DFT results

α-cristobalite SiO2 (101) with a trimethylsiloxy grafting density of 2.4 nm⁻² and a surface OH density of 2.4 nm⁻², C atom (in C2H4O2; bonded to 3 H and C) of reacted acetic acid (turned into C3H7O2 (with CH3 from the slab, on Si)), coverage = 0.61/nm2 by HSE06 ΔSCF on r2SCAN+rVV10 geometries (remark: its lab check passed, but had no case like this; one of several forms of this termination; other products may be lower) -> C 1s binding energy (referenced to the vacuum level of the adsorbate-free surface, calibrated to one measured line) 289.87 eV